Simulation summary

Within HSE06-D3//r2SCAN+rVV10, EtCOOH adsorbed on fluorinated monoclinic HfO2(-111), with 18.3 F per nm² (molecular adsorption, coverage 0.76 nm⁻²) (remark: not checked against measurements; the surface is metastable, as it has a lower form; a bond of the surface opens) is found to have an energy of adsorption, negative when adsorption is favorable of -1.54 eV.
Within RPA@PBEsol//r2SCAN+rVV10, SiMe3(NMe2) adsorbed on bare anatase TiO2(101) (molecular adsorption, coverage 0.86 nm⁻²) (remark: not checked against measurements) is found to have an energy of adsorption, negative when adsorption is favorable of -1.04 eV.
Within ωB97M-V//r2SCAN+rVV10, SiMe3Cl adsorbed on fluorinated β-Ga2O3(010), with 2.9 terminal F and 8.7 bridging F per nm² (molecular adsorption, coverage 0.73 nm⁻²) (remark: not checked against measurements; the surface is metastable, as it has a lower form; at best metastable, as a reacted form is lower in r2SCAN+rVV10) is found to have an energy of adsorption, negative when adsorption is favorable of -1.03 eV.
CH3NC(CH3)NCH2 adsorbed on Ru(0001) was studied in RPBE//rev-vdW-DF2 (remark: the same calculation in rev-vdW-DF2 missed its lab check), where its Ead (negative = bound) equals -1.74 eV and its formation energy taking CH4(g), NH3(g) and H2(g) as reference states equals 5.04 eV.
Within ωB97M-V//r2SCAN+rVV10, NO adsorbed on amorphous SiO2 with 4.1 OH per nm² (coverage 0.69 per nm², intact) (remark: the same calculation in r2SCAN+rVV10 missed its lab check; one small patch, and a learned potential made the glass; the surface is metastable, as it has a lower form) is found to have an energy of adsorption, negative when adsorption is favorable of -0.26 eV.
Within vdW-DF2, NEt3 adsorbed on bare β-Mo2N(001) (coverage 0.69 per nm², intact) (remark: the same calculation in r2SCAN+rVV10 missed its lab check; the surface is metastable, as it has a lower form) is found to have an energy of adsorption, negative when adsorption is favorable of -0.93 eV.
Within rev-vdW-DF2//r2SCAN+rVV10, the OH/GaN(10-10) adsorption system with a bare substrate (molecular adsorption, coverage 1.01 nm⁻²) (remark: not checked against measurements) is found to have an energy of adsorption, negative when adsorption is favorable of -2.81 eV.
Within rev-vdW-DF2//r2SCAN+rVV10, SiH2I2 adsorbed on bare α-Al2O3(0001) (coverage 0.73 per nm², intact) (remark: not checked against measurements; at best metastable, as a reacted form is lower in r2SCAN+rVV10) is found to have an energy of adsorption, negative when adsorption is favorable of -1.27 eV.
Within RPBE-D3//r2SCAN+rVV10, atomic H on the bare rutile GeO2(110) surface (adsorbate density 0.93 nm^-2) (remark: not checked against measurements; a self-trapped state could be lower; the gap nearly closes, so it's sensitive to the cell and method; depends on the slab's thickness) is found to have an energy of adsorption, negative when adsorption is favorable of -2.70 eV and a binding energy relative to ½ H2 (negative = more stable than ½ H2) of -0.42 eV.
Within r2SCAN+rVV10, CHF3 adsorbed on amorphous Si3N4 (NH2: 4.3 nm⁻², NH: 4.3 nm⁻²) (molecular adsorption, coverage 0.86 nm⁻²) (remark: not checked against measurements; one small patch, and a learned potential made the glass; the surface is metastable, as it has a lower form) is found to have an energy of adsorption, negative when adsorption is favorable of -0.57 eV.
Within r2SCAN+rVV10, HCl/Ge(100)-(2×1)-H (one H bonded to each dimer atom) (molecular adsorption, coverage 0.78 nm⁻²) (remark: not checked against measurements) is found to have an energy of adsorption, negative when adsorption is favorable of -0.20 eV.
CH2CCHCCH adsorbed on the Al-terminated RuAl(100) surface was studied in r2SCAN+rVV10//rev-vdW-DF2 (remark: the same calculation in rev-vdW-DF2 missed its lab check), where its Ead (negative = bound) equals -3.26 eV and its ΔEf [CH4(g)/H2(g) reference] equals 7.08 eV.
TiCl3 adsorbed on the Al-terminated Al3Ti(110) surface was studied in rev-vdW-DF2 (remark: this method missed its lab check), where its Ead (negative = bound) equals -2.64 eV and its formation energy (reference species: Ti(s), HCl(g), H2(g)) equals -5.31 eV.
SiH3N(CH3)2 adsorbed on Si-terminated Mo5Si3(110) was studied in optB88-vdW//rev-vdW-DF2 (remark: the same calculation in rev-vdW-DF2 missed its lab check; some starts fell apart, so it may be short-lived), where its Ead (negative = bound) equals -1.41 eV and its formation energy relative to CH4(g), NH3(g), SiH4(g) and H2(g) equals 0.17 eV.
Within ωB97M-V//r2SCAN+rVV10, SiCl4 adsorbed on hydroxylated m-ZrO2(-111), 4.5 bridging OH nm⁻² (molecular adsorption, coverage 0.75 nm⁻²) (remark: not checked against measurements; partly dissociated, with a bond stretched by over 18%; a bond of the surface opens) is found to have an energy of adsorption, negative when adsorption is favorable of -2.42 eV.
AlF3 adsorbed on the Al/Ir-terminated IrAl(110) surface was studied in r2SCAN+rVV10//rev-vdW-DF2 (remark: the same calculation in rev-vdW-DF2 missed its lab check), where its Ead (negative = bound) equals -2.48 eV and its formation energy (reference species: Al(s), HF(g), H2(g)) equals -6.27 eV.